DFT results

(1 1 0)-oriented cubic MnRuNiAl surface (space group F-43m), 4.1 Å film by SOGGA → net magnetization 0.93 Bohr magnetons per atom
tetragonal Y2Pt9Ag (space group P4/mmm), neutral antisite Y on the Pt sublattice (site 4 of 4), 24-atom cell, from the pure elements by DFT-PBEsol → defect formation enthalpy ΔHf -1.90 eV
monoclinic Bi2Sb2STe5 (space group P2/m) by HSE12s → computed band gap Eg 0.46 eV
tetragonal Y2IrNi (space group P4/mmm), neutral antisite Ir on the Y sublattice, 32-atom cell, from the pure elements by hybrid DFT (HSE06) (remark: doubtful: it includes the strain energy of another functional's geometry) → defect formation enthalpy ΔHf 2.78 eV